- RbIn3S5 (space group P2/m): r²SCAN+rVV10 volume 24.5 A^3/atom
- F7 Ga1 Pb2 (space group #122): GGA-PBE volume 16.0 A^3/atom
- La1 O2 Tl1 (space group #194): HSE06 hybrid DFT volume 19.3 A^3/atom
- Ag1 Na1 S1 (space group #216): r²SCAN+rVV10 volume 20.2 A^3/atom
- Ga5Al(BO3)6 (space group P-1): r2SCAN meta-GGA energy relative to competing phases 1 meV/atom
- Ni3 S2 Sb2 (space group #12): r²SCAN+rVV10 net spin moment 0.00 Bohr magnetons per atom
- cubic perovskite ScRh₃B: GGA-PBE mass per unit volume 8.67 g/cm^3, energy relative to competing phases -107 meV/atom, E_coh per atom 6.27 eV per atom, DOS at EF 0.73 per eV per atom
- Ag2 Ba1 F4 (space group #123): r2SCAN meta-GGA net spin moment 0.00 Bohr magnetons per atom
- F3 Hg1 Lu1 (space group #221): HSE06 hybrid DFT theoretical bandgap 3.88 eV
- Au5 K4 Sn1 (space group #12), spin polarisation off: r2SCAN meta-GGA mass per unit volume 7.24 g/cm^3, E_coh per atom 2.72 eV per atom, DOS at EF 0.28 per eV per atom
- Cl2 Fe2 O4 Sr3 (space group #139): r²SCAN+rVV10 mass per unit volume 4.74 g/cm^3, energy relative to competing phases 74 meV/atom, E_coh per atom 5.18 eV per atom
- Mn2 Na3 O6 Os1 (space group #12): r²SCAN+U (remark: the magnetic order is undecided) largest site-resolved magnetic moment 4.19 μ_B, magnetization 0.00 T, E(lowest non-FM order) − E(FM) -61 meV per magnetic atom